DFT results

HISS run on monoclinic HfO2 [P21/c], Bi on Hf's site, net spin 0 μB at charge +1 and 1 μB at charge 0 (remark: one charge is never the lowest (negative U); the host also self-traps holes; such barriers missed their lab check, and real ones can be far lower) finished: classical hole capture barrier at charge 0 from the configuration coordinate diagram = 0.60 eV, hole capture barrier from Marcus theory (initial charge state 0) = 0.43 eV
HSE run on wurtzite GaN, Cr_Ga, net spin 3 μB at charge 0 and 4 μB at charge -1 (remark: such barriers missed their lab check, and real ones can be far lower) finished: Eb,n (classical, CC diagram, q = 0 before capture) = 0.09 eV, Marcus barrier for conduction-band electron capture by the 0 charge state = 0.09 eV, hole capture barrier from Marcus theory (initial charge state -1) = 1.89 eV
DD-r2SCAN run on beta-Si3N4, Zr_Si, net spin 0 μB at charge 0 and 1 μB at charge -1 (remark: such barriers missed their lab check, and real ones can be far lower) finished: Eb,n (classical, CC diagram, q = 0 before capture) = 0.56 eV, Marcus barrier for conduction-band electron capture by the 0 charge state = 0.30 eV
HISS run on alpha-quartz SiO2 [P3221], interstitial Ag, net spin 1 μB at charge 0 and 0 μB at charge -1, in a metastable form at charge -1 (remark: one charge is never the lowest (negative U); such barriers missed their lab check, and real ones can be far lower) finished: Eb,n (classical, CC diagram, q = 0 before capture) = 0.10 eV, Marcus barrier for conduction-band electron capture by the 0 charge state = 0.09 eV
HISS run on c-Si, B_i, net spin 0 μB at charge +1 and 1 μB at charge 0 (remark: one charge is never the lowest (negative U); the carrier changes its orbital on the way; such barriers missed their lab check, and real ones can be far lower) finished: classical hole capture barrier at charge 0 from the configuration coordinate diagram = 0.36 eV